CaCuSi [P-62m] / PBE / D_calc 3.905 g/cm³ / average nearest-neighbor distance 2.737 angstrom / cell length a 6.695 angstrom / c 4.329 angstrom / mean distance d_avg of the 15 nearest atoms from the Ca site 3.193 angstrom
rutile tin dioxide [P42/mnm] / LDA / electron effective mass 0.19 m₀ [observed: electron mass = 0.3 m_e (density-of-states)]
indium monotelluride (InTe) [P63/mmc], under uniaxial strain of -0.75% in the [11-20] direction / r2SCAN+rVV10 / lowest optical-branch frequency at the BZ center (negative for an imaginary mode) 15.66 cm⁻¹
ZnCdAl [P4mm] / SevenNet-0 (machine-learned potential) (remark: doubtful: the cell is unstable against strain in DFT) / elastic modulus C11 81.15 GPa / elastic modulus C12 37.23 GPa / elastic modulus C13 46.19 GPa / elastic modulus C33 87.86 GPa / elastic modulus C44 -1.90 GPa